| formula | case | functional | remark | magnitude of the vacuum-level step across the film [eV] |
|---|---|---|---|---|
| substrate-free ZrO2 film 8 cation layers thick, cut parallel to the (011) plane of the antipolar Pbca crystal | reference cell for hkl: 10.1 × 5.3 × 5.1 Å, adsorbate loading per face: 3 H2O per 74 Å² | PBEsol on r²SCAN+rVV10 geometries | not checked against measurements; sensitive to the arrangement of H | 0.03 |
| free-standing (100) slab of polar orthorhombic (Pca21) HfO2 with 6 cation layers | polar along c, each face carrying 2 NH3 per 25 Å² surface cell | LDA on r²SCAN+rVV10 geometries | not checked against measurements; it may have no barrier to the lower form; sensitive to the arrangement of H; only metastable | 0.00 |